Computed values

formula	space group	system	method	E_vac − EF [eV]
CaAu5	F-43m	(100) surface	r2SCAN meta-GGA	4.72
Ni3Fe3B2	P21	(10-3) surface	r2SCAN meta-GGA	4.86
Ga2ZnRh3	P4/mmm	(103) surface	r2SCAN meta-GGA	4.75
ErZr2TaRu4	P4/mmm	(312) surface	r2SCAN meta-GGA	3.31
AlZnRu2Sc4	P4/mmm	(113) surface	r2SCAN meta-GGA	3.59
NiCoFe2	P2/m	(100) surface	r2SCAN meta-GGA	4.81
Mg2Zn3Ga	P63/mmc	(21-30) surface	r2SCAN meta-GGA	4.06
Al4Pt3Si4	Ibam	(101) surface	r2SCAN meta-GGA	4.77
C15 Cr2Zr	-	(100) surface, non-spin-polarized	GGA-PBEsol	3.83
Ir2BaSi2	P21/c	(001) surface	r2SCAN meta-GGA	2.73
ordered Sn0.125Ge0.875B3	Cm	(010) surface	r2SCAN meta-GGA	4.75
Cu3Sn2Si3P6	I-43m	(110) surface	r2SCAN meta-GGA	4.78
NiMoB2	Pnma	(001) surface, non-spin-polarized	r2SCAN meta-GGA	4.95
ErNiZnSi2	Cmmm	(010) surface, no spin	r2SCAN meta-GGA	4.19
Mo2O	I41/amd	(102) surface	r2SCAN meta-GGA	3.75
AuCu3BaTe2	P21/m	(103) surface	r2SCAN meta-GGA	3.76